Computed values

A surface Hf atom (bonded to 6 O, and to O of the adsorbate; 1.3 Å below the adsorbate-free surface's top heavy atom; one of 2 alike) beside intact adsorbed hexafluoroacetylacetone (enol) on HfO2(-111) (monoclinic, clean surface) (adsorbed at an areal density of 0.76/nm²) was studied in HSE06 ΔSCF on r2SCAN+rVV10 geometries (remark: its lab check passed, but had no case like this; at best metastable, as a reacted form is lower; less sure for a transition metal in a compound), where its Hf 4f7/2 chemical shift referenced to the substrate's own Hf 4f7/2 line equals -0.05 eV.